First-principles data

Within PET-OMAD-S (machine-learned potential), RbCdBiBr<sub>6</sub> [P312, #149] (remark: without LO-TO splitting) is found to have a highest Γ-point phonon frequency of 159 1/cm.
Mg3BN3 [P4/mmm] (+0.75% biaxial strain in the (100) plane) was studied in PBEsol (remark: without LO-TO splitting), where its highest Γ-point phonon frequency equals 1730 1/cm.
Within MACE-MPA-0+D3(BJ) (machine-learned potential), BaAl<sub>2</sub>HfO<sub>6</sub> [R-3, #148] (remark: without LO-TO splitting) is found to have a highest Γ-point phonon frequency of 636 1/cm.
Pb<sub>3</sub>Se<sub>4</sub> [C2/m, #12] was studied in PET-OMAD-S (machine-learned potential) (remark: without LO-TO splitting), where its highest Γ-point phonon frequency equals 147 1/cm.
Ti<sub>3</sub>Ru<sub>3</sub>Si<sub>2</sub>Ge [P-6, #174] was studied in MACE-MPA-0 (machine-learned potential) (remark: doubtful: it relaxed to a cell whose proportions differ from the given one's by over 8%; without LO-TO splitting), where its highest Γ-point phonon frequency equals 435 1/cm.
Within SevenNet-l3i5 (machine-learned potential), Co2Cu2Ni3 [R3m] (remark: without LO-TO splitting) is found to have a highest Γ-point phonon frequency of 339 1/cm.
MgCd<sub>2</sub>SSe<sub>2</sub> [Imm2, #44] was studied in MACE-MPA-0 (machine-learned potential) (remark: without LO-TO splitting), where its highest Γ-point phonon frequency equals 294 1/cm.
Within HSE06+D3(BJ), C2H6N10S2 [P-1] (at 1.5 GPa) (remark: without LO-TO splitting) is found to have a highest Γ-point phonon frequency of 3112 1/cm.